DFT results

Task: estimate the PBEsol on HSE06 geometries result for the V_O–Ga_Zr complex in monoclinic zirconium oxide [No. 14] (charge +2, spin 1/2, on the O site with 3 Zr at a mean 2.09 Å, about C1 symmetry, nucleus: Zr with 7 O at 2.04 to 2.30 Å, 4.47 Å from the atom with the most spin) (remark: the isotropic part is numerically unsure by about 3 MHz; the isotropic part lacks core polarization).
Answer: ⁹¹Zr isotropic hyperfine coupling constant -0.80 MHz